An In atom (bonded to 6 O; 3.71 Å from the defect) at an O vacancy holding two H (charge 0; as two H on metals; the missing O was bonded to 2 In and 1 Ga; nearest metals In at 1.8 Å, In at 2.1 Å, Ga at 2.9 Å, In at 3.2 Å and In at 3.5 Å) in amorphous In-Ga-Zn-O (In:Ga:Zn = 10:1:1) was studied in HSE06 on r2SCAN geometries (remark: such values missed their lab check, which had only other elements; a learned potential made the glass), where its quadrupole coupling C_Q of ¹¹⁵In equals -266 MHz.
Within LAK on r2SCAN geometries, an In atom (bonded to 5 O at 2.05 to 2.27 Å) in amorphous oxide of In and Zn in the atomic ratio 1:1 (pristine, quenched model 6) (remark: such values missed their lab check, which had only other elements; a learned potential made the glass) is found to have a quadrupole coupling C_Q of ¹¹⁵In of -298 MHz.
Within LAK on r2SCAN geometries, an In atom (bonded to 4 O; to 5 O without the defect; 2.32 Å from the defect) at an O vacancy (charge 0; the missing O was bonded to 4 In; nearest metals In at 1.8 Å, In at 1.9 Å, In at 2.3 Å, In at 2.8 Å and Zn at 3.8 Å) in amorphous In-Ga-Zn-O (In:Ga:Zn = 3:1:1) (remark: such values missed their lab check, which had only other elements; a learned potential made the glass; the structure isn't a minimum in HSE06; includes a lasting rearrangement of the glass) is found to have a quadrupole coupling C_Q of ¹¹⁵In of -292 MHz.
An In atom (bonded to 6 O; 3.92 Å from the defect) at interstitial H (charge -1; as H on metal; nearest metals Zn at 1.8 Å, In at 1.8 Å, In at 2.7 Å, Zn at 3.3 Å and Zn at 3.3 Å) in amorphous In-Ga-Zn-O (In:Ga:Zn = 3:2:1) was studied in HSE06 on r2SCAN geometries (remark: such values missed their lab check, which had only other elements; a learned potential made the glass; usually not the lowest form at this charge), where its quadrupole coupling C_Q of ¹¹⁵In equals -335 MHz.
Within r2SCAN with semicore states, an In atom (bonded to 5 O at 2.03 to 2.32 Å) in amorphous In2O3 (pristine, quenched model 7) (remark: such values missed their lab check, which had only other elements; a learned potential made the glass) is found to have a quadrupole coupling C_Q of ¹¹⁵In of -272 MHz.
Within r2SCAN with semicore states, an In atom (bonded to 6 O at 2.11 to 2.46 Å) in amorphous oxide of In and Ga in the atomic ratio 2:1 (pristine, quenched model 4) (remark: such values missed their lab check, which had only other elements; a learned potential made the glass) is found to have a quadrupole coupling C_Q of ¹¹⁵In of 272 MHz.
Within LAK on r2SCAN geometries, an In atom (bonded to 5 O at 2.06 to 2.28 Å) in amorphous oxide of In and Zn in the atomic ratio 2:1 (pristine, quenched model 5) (remark: such values missed their lab check, which had only other elements; a learned potential made the glass) is found to have a quadrupole coupling C_Q of ¹¹⁵In of -209 MHz.
An In atom (with a share of the trapped electrons; neighbours O at 2.09, 2.18, 2.19 and 2.33 Å; nearest metal Ga at 2.96 Å; 1.95 Å from the defect) at an O vacancy (charge 0; the missing O was bonded to 3 In and 1 Ga; nearest metals Ga at 1.8 Å, In at 2.0 Å, In at 2.0 Å, In at 2.8 Å and In at 3.6 Å) in amorphous oxide of In and Ga in the atomic ratio 1:2 was studied in HSE06 on r2SCAN geometries (remark: such values missed their lab check, which had only other elements; a learned potential made the glass), where its quadrupole coupling C_Q of ¹¹⁵In equals 210 MHz and its field-gradient asymmetry η equals 0.86.
Within r2SCAN meta-GGA, an In atom (bonded to 5 O; 3.52 Å from the defect) at an O vacancy (charge +2; the missing O was bonded to 3 In and 1 Ga; nearest metals In at 2.1 Å, Ga at 2.4 Å, In at 2.5 Å, In at 2.7 Å and Ga at 3.3 Å) in amorphous oxide of In and Ga in the atomic ratio 3:1 (remark: such values missed their lab check, which had only other elements; a learned potential made the glass) is found to have a quadrupole coupling C_Q of ¹¹⁵In of 163 MHz and a field-gradient asymmetry η of 0.67.
Within LAK on r2SCAN geometries, an In atom (bonded to 5 O at 2.00 to 2.47 Å) in amorphous oxide of In and Zn in the atomic ratio 5:1 (pristine, quenched model 5) (remark: such values missed their lab check, which had only other elements; a learned potential made the glass) is found to have a quadrupole coupling C_Q of ¹¹⁵In of 253 MHz.
Within HSE06 on r2SCAN geometries, an In atom (bonded to 6 O; to 5 O without the defect; 3.92 Å from the defect) at an O vacancy holding one H (charge +1; as H on metal; the missing O was bonded to 4 In; nearest metals In at 2.1 Å, In at 2.2 Å, In at 2.3 Å, In at 2.8 Å and In at 3.8 Å) in amorphous In-Ga-Zn oxide (In:Ga:Zn = 4:1:1) (remark: such values missed their lab check, which had only other elements; a learned potential made the glass) is found to have a quadrupole coupling C_Q of ¹¹⁵In of 224 MHz.